Simulation summary

r²SCAN predicts that Al2NiZr6 (P-62m, No. 189) has a volume per atom of 20.3 A^3/atom.